SrNi2P2(1 0 1) (No. 139), P-terminated, with Ni beneath by DFT (r2SCAN) => surface energy per unit area 0.95 J m⁻²
TlAl(SO4)2(01-14) (No. 164), terminated by 2 O, with O beneath by DFT (r2SCAN) => surface energy per unit area 1.11 J m⁻²
Ti3Rh5(1 0 0) (No. 55), Rh-terminated, with Ti beneath by DFT (r2SCAN) => surface energy per unit area 2.56 J m⁻²
paramontroseite VO2 (Pnma), (101) surface, ending in O over VO by DFT (r2SCAN) => surface energy per unit area 0.53 J m⁻²
barite (BaSO4), (0 0 1) facet, O-terminated, with O and Ba beneath by DFT (r2SCAN) => surface energy per unit area 0.41 J m⁻²
La3CuN3(1 1 0) (No. 123), La3CuN3-terminated, with La3CuN3 beneath by DFT (r2SCAN) => surface energy per unit area 0.79 J m⁻²
RbBiSiS4(0 1 0) (No. 14), terminated by half a layer of S, with half a layer of S and S beneath by r²SCAN+rVV10 => surface energy per unit area 0.36 J m⁻²
ScZr5N4(2 0 -1) (No. 12), terminated by half a layer of Zr, with Zr and 2 N beneath by DFT (r2SCAN) => surface energy per unit area 2.38 J m⁻²
Mg2Ge2As3P(3 0 -1) (No. 5), Mg2Ge2As3P-terminated, with Mg2Ge2As3P beneath by DFT (r2SCAN) => surface energy per unit area 0.72 J m⁻²
W17O47(1 0 0) (No. 10), O-terminated, with W, O, O and WO2 beneath by DFT (r2SCAN) => surface energy per unit area 0.86 J m⁻²
BaCaCr2O8(10-10) (No. 164), terminated by O (out of CrO2), with CrO (out of CrO2) and 2 O beneath by DFT (r2SCAN) => surface energy per unit area 0.52 J m⁻²
CuInSeS(0 1 0) (No. 9), CuS-terminated, with In beneath by DFT (r2SCAN) => surface energy per unit area 0.47 J m⁻²
Rb2SbBr6 (Fm-3m), (111) surface, ending in RbBr3 over Sb by r²SCAN+rVV10 => surface energy per unit area 0.15 J m⁻²
NaGe3P3(1 1 0) (No. 26), P-terminated, with Na beneath by DFT (r2SCAN) => surface energy per unit area 0.80 J m⁻²
ZnIn4Ga(1 0 1) (No. 97), terminated by half a layer of Ga, with In beneath by DFT (r2SCAN) => surface energy per unit area 0.43 J m⁻²
Nb5Ni4P4(1 1 0) (No. 87), Ni-terminated, with NbNiP beneath by DFT (r2SCAN) => surface energy per unit area 2.09 J m⁻²
SrMnF4(1 1 2) (No. 88), F-terminated, with 2 F beneath by r²SCAN+U => surface energy per unit area 0.47 J m⁻²
KBi2CuS4 (Cmc21), (110) surface, ending in S over Bi by DFT (r2SCAN) => surface energy per unit area 0.33 J m⁻²
TlTmS2(10-14) (No. 166), S-terminated, with TlTm beneath by r²SCAN+rVV10 => surface energy per unit area 0.58 J m⁻²
AgAlGe2O6(1 1 0) (No. 15), O-terminated, with Ag beneath by DFT (r2SCAN) => surface energy per unit area 1.07 J m⁻²
Y5Ga3(1 0 1) (No. 130), terminated by 2 Y, with Y beneath by DFT (r2SCAN) => surface energy per unit area 1.22 J m⁻²
Ti2MoSn(0 0 1) (No. 123), terminated by half a layer of Sn, with Ti beneath by DFT (r2SCAN) => surface energy per unit area 1.63 J m⁻²
IrSbP (P21/c), (010) surface, ending in P over Sb by DFT (r2SCAN) => surface energy per unit area 1.40 J m⁻²
ordered Hf0.5Zr0.5Au2(1 0 0) (No. 123), terminated by half a layer of ZrAu2, with HfAu2 beneath by DFT (r2SCAN) => surface energy per unit area 1.69 J m⁻²